{"formula": "Li₁₃Cr₅O₁₈", "sg": "Cm", "xc": "r2SCAN+U+rVV10", "theoretical band gap [eV]": 0.63}
{"formula": "Cs₂SrPbSn₃", "sg": "P2₁/m", "xc": "HSE06", "theoretical band gap [eV]": 1.21}
{"formula": "RbScS₂", "sg": "R3̄m", "xc": "r2SCAN+rVV10", "theoretical band gap [eV]": 2.07}
{"formula": "cesium triborate (CsB₃O₅)", "sg": "Cc", "xc": "HSE06", "theoretical band gap [eV]": 7.00, "experimental value": "CsB3O5 (P212121): optical gap = 7.42 eV (absorption edge)"}
{"formula": "Cs₂KSbF₆", "sg": "P4/nmm", "xc": "HSE06", "theoretical band gap [eV]": 5.85}
{"formula": "CsTlSe₂", "sg": "I4̄m2", "xc": "HSEsol", "theoretical band gap [eV]": 1.19}
{"formula": "Mg2(H2PO2)3(OH)", "sg": "C2", "xc": "PBE", "theoretical band gap [eV]": 5.18}
{"formula": "YPdBC", "sg": "P4/nmm", "xc": "r2SCAN+rVV10", "theoretical band gap [eV]": 0.00}